compound & space group & case & functional & remark & result \\
\hline
Ag & - & - & PBE & - & DOS near EF (about ±0.2 eV) 0.255 states/eV per atom; average band velocity magnitude at EF 14.44 10⁵ m/s \\
NbVO5 & #8 & niobium-site hafnium, substituted fraction x = 1/4 & r²SCAN+rVV10 & doubtful & calculated widest gap in the density of states around EF 1.094 eV \\
ordered Mg0.5Zn0.5O (11-20) surface & #187 & 5.2 Å slab & r²SCAN & - & specific surface energy 1.3 J/m2 \\
MgO & - & slab cut parallel to the (110) plane, approximately 8 Å thick, with Cu on the outermost Mg sites & LDA & - & calculated energy band gap 0.0 eV \\
CuTaS3 & Pnma & (001) surface, 17.5 Å film & AM05 & doubtful: it includes the strain energy of another functional's geometry & specific surface energy 0.1 J/m2 \\
ordered Sn0.75Si0.25C & #215 & tin-site phosphorus, substituted fraction x = 1/12 & PBE & doubtful & substitution energy E_sub 0.3 eV \\
In2GaN3 (1 0 0) surface & #36 & 5.2 Å slab & LDA & - & calculated energy band gap 0.2 eV \\
Ir2Co (1 0 0) surface & #71 & 6.7 Å slab & PET-OMat-S (machine-learned potential) & - & specific surface energy 2.6 J/m2 \\
SiO2 & - & slab cut parallel to the (0001) plane, approximately 7 Å thick, with Se on the outermost O sites & PBEsol & - & IP 6.4 eV \\
NaLaO2 & I41/amd & - & PBE & - & formation energy from the elements -2.6 eV per atom \\
NbMo (1 0 0) surface & #65 & 9.7 Å slab & PBE & - & WF 3.7 eV \\
Ta2NbN3 & P-62m & Bi substituting for Nb, 1 in 6 & PBE & - & DOS near EF (about ±0.4 eV) 0.138 states/eV per atom \\